{"formula": "C11H16O2", "sg": "P2_1, No. 4", "xc": "r2SCAN+rVV10", "electron density of states mass [m_e]": 7.8, "effective density of conduction states at 300 K [per cm³]": 5.5e+20, "distance to the next conduction band [eV]": 0.15, "hole mass [m_e]": 19, "hole density of states mass [m_e]": 15, "effective density of valence states at 300 K [per cm³]": 1.5e+21}